We ran r²SCAN on KHg₂InSe₄ in I222 (applied [100]–[010] shear of +3%) and found that its static dielectric constant is 9.3.
When SrIn₂P₂ in P6₃/mmc is calculated with r²SCAN, the lowest q = 0 optical phonon frequency ν_opt (minus sign if imaginary) is 37.32 cm⁻¹, the lattice thermal conductivity (κxx + κyy + κzz)/3 at 300 K is 7.532 W/mK, the lattice thermal conductivity κL along c at 300 K is 5.593 W/mK and the κl,avg (300 K, no isotope scattering) is 7.560 W/mK.
When TiSiC2 in P-4m2 (-2% uniaxial strain along [001]) is calculated with PBEsol (remark: without LO-TO splitting), the maximum zone-center phonon frequency (no LO-TO splitting) is 806 cm⁻¹.
When MgCd₂S₃ in P3m1 (-1% (0001) biaxial strain) is calculated with PBEsol, the lowest q = 0 optical phonon frequency ν_opt (minus sign if imaginary) is 26.98 cm⁻¹, the average high-frequency dielectric constant is 5.442 and the orientationally averaged refractive index in the long-wavelength limit is 2.333.
When MgZnSe₂ in R3̄m (-1% (0001) biaxial strain) is calculated with PBEsol (remark: without LO-TO splitting), the maximum zone-center phonon frequency (no LO-TO splitting) is 274 cm⁻¹.
We ran r²SCAN on ScCuSi in Cmcm and found that its unit-cell edge length a is 4.040 Å, its lattice constant b is 6.986 Å, its lattice parameter c is 6.752 Å, its density ρ is 4.761 g/cc, its ⟨dNN⟩ is 2.512 Å and its Sc–neighbour distance averaged over the 12 closest atoms is 2.878 Å. In the lab, ScCuSi (TiNiSi type, Pnma) shows a density of 4.81 g/cm³ (X-ray density, X-ray diffraction).
When Mg₃Y₆Cu₂Ni in Cmmm (-0.5% (010) biaxial strain) is calculated with PET-OMat-S (machine-learned potential), the lowest q = 0 optical phonon frequency ν_opt (minus sign if imaginary) is 67.50 cm⁻¹.
We ran mBJ on Ba₂HfSe₄ in I4/mmm and found that its conduction-band effective mass is 0.28 m0.